{"formula": "VO(PO4)", "sg": "#129", "xc": "HSE06", "calculated monolayer bandgap Eg [eV]": 3.30}
{"formula": "C22H28MnN4O6", "sg": "#2", "xc": "HSE06", "calculated monolayer bandgap Eg [eV]": 3.37}
{"formula": "GaS", "sg": "R-3m", "xc": "HSE06", "calculated monolayer bandgap Eg [eV]": 3.46}
{"formula": "LiMnBr3", "sg": "#11", "xc": "HSE06", "calculated monolayer bandgap Eg [eV]": 4.88}
{"formula": "CrTeSe4", "sg": "#12", "xc": "r2SCAN+rVV10", "calculated monolayer bandgap Eg [eV]": 0.00}
{"formula": "AgIrCl6", "sg": "#5", "xc": "HSE06", "calculated monolayer bandgap Eg [eV]": 0.71}
{"formula": "PbTiO3", "sg": "P21/m", "xc": "r2SCAN+rVV10", "calculated monolayer bandgap Eg [eV]": 3.02, "calculated minimum vertical band gap of the free-standing layer [eV]": 3.18, "calculated energy gap of an isolated layer including spin–orbit effects [eV]": 3.01}
{"formula": "AsS2", "sg": "#12", "xc": "r2SCAN+rVV10", "calculated monolayer bandgap Eg [eV]": 1.39, "calculated minimum vertical band gap of the free-standing layer [eV]": 2.09}
{"formula": "Sb2O2(SO4)", "sg": "#18", "xc": "HSE06", "calculated monolayer bandgap Eg [eV]": 5.46}
{"formula": "CdBrCl", "sg": "R3m", "xc": "r2SCAN+rVV10", "calculated monolayer bandgap Eg [eV]": 4.02}
{"formula": "Na2H4TeO6", "sg": "#15", "xc": "HSE06", "calculated monolayer bandgap Eg [eV]": 4.77}
{"formula": "Zn2P2S6", "sg": "#12", "xc": "HSE06", "calculated monolayer bandgap Eg [eV]": 3.39}